Calculated properties

Calculations on CdZnSeS in R3m, no. 160 with DFT (r2SCAN) yield an energy above the convex hull of 86 meV atom⁻¹, a cohesive energy per atom of 2.79 eV atom⁻¹ and a ρ of 5.00 g/cc.
Calculations on holes in Ag2MgInF7 in Imma with HSE06 with spin–orbit coupling (remark: The holes are so heavy that they may hop rather than move in bands, which the calculation assumes) yield a Seebeck coefficient at 900 K and a carrier concentration of 1e+18 cm⁻³ of 880 uV/K, a Seebeck coefficient at 900 K and a carrier concentration of 1e+19 cm⁻³ of 682 uV/K, a Seebeck coefficient at 900 K and a carrier concentration of 1e+20 cm⁻³ of 483 uV/K and a Seebeck coefficient at 900 K and a carrier concentration of 1e+21 cm⁻³ of 283 uV/K.
Calculations on positive charge carriers (holes) in tungsten telluride in Pmn21, no. 31 with r²SCAN with spin–orbit coupling (remark: The undoped crystal's own electrons and holes change the coefficient by 10 μV/K or more up to 10²⁰ per cm³ at 300 K, up to 10²¹ at 600 K and up to 10²¹ at 900 K, and the second set's often at heavier doping and lower temperature too. Those values, of which some even have their sign reversed, hang on the overlap, and on giving electrons and holes the same relaxation time. r2SCAN can close a real gap. HSE06 gives these bands no gap) yield a Seebeck coefficient at 900 K and a carrier concentration of 1e+18 cm⁻³ of -31 uV/K, a Seebeck coefficient at 900 K and a carrier concentration of 1e+19 cm⁻³ of -29 uV/K, a Seebeck coefficient at 900 K and a carrier concentration of 1e+20 cm⁻³ of -13 uV/K and a Seebeck coefficient at 900 K and a carrier concentration of 1e+21 cm⁻³ of 94 uV/K.
With DFT (r2SCAN), we obtain for Pd2Al intermetallic in Pnma, no. 62 (calculated at 600 K) a force from third-order IFCs as % of that from second-order IFCs at classical thermal displacements of 27, a Γ_4ph as a percentage of Γ_total for heat-carrying phonons of 16 and a percent of lattice heat conduction due to interband phonon tunneling of 15.
Calculations on conduction electrons in lanthanum yttrium scandium oxide LaY3Sc4O12 in Pm, no. 6 with HSE06 with spin–orbit coupling yield a Seebeck coefficient at 300 K and a carrier concentration of 1e+18 cm⁻³ of -638 uV/K, a Seebeck coefficient at 300 K and a carrier concentration of 1e+19 cm⁻³ of -440 uV/K, a Seebeck coefficient at 300 K and a carrier concentration of 1e+20 cm⁻³ of -245 uV/K and a Seebeck coefficient at 300 K and a carrier concentration of 1e+21 cm⁻³ of -85 uV/K.
Calculations on conduction electrons in caesium difluorophosphate in Pnma, no. 62 with HSE06 with spin–orbit coupling yield a Seebeck coefficient at 900 K and a carrier concentration of 1e+18 cm⁻³ of -550 uV/K, a Seebeck coefficient at 900 K and a carrier concentration of 1e+19 cm⁻³ of -353 uV/K and a Seebeck coefficient at 900 K and a carrier concentration of 1e+20 cm⁻³ of -168 uV/K.
Calculations on Sr2B5O9(OH)·H2O in P1, no. 1 with DFT (r2SCAN) yield an index of refraction (polarization at polar angle 37° from z, azimuth 166° from x) of 1.610, an index of refraction (polarization at polar angle 54° from z, azimuth −29° from x) of 1.618 and an index of refraction (polarization at polar angle 82° from z, azimuth 66° from x) of 1.642.
Calculations on HfF4 in P21/c with DFT (r2SCAN) yield a Hf phonon band center of 179 cm-1 and a F phonon band center of 335 cm-1.